{"compound": "CSi3", "space_group": "C2/m", "method": "DFT (PBEsol)", "atomic volume [Å3/atom]": 15}
{"compound": "ScTiW4", "space_group": "F-43m", "method": "BEEF-vdW", "Poisson's ratio (Hill)": 0.324, "longitudinal sound speed in the polycrystalline material [km/s]": 4.875, "isotropic aggregate VS [km/s]": 2.490, "elastic-constant Debye temperature TD [K]": 316.8}